First-principles data

Calculations on RbNiFeF6 in Imma, No. 74 with r2SCAN yield a magnetic moment per atom of 0.33 μB per atom.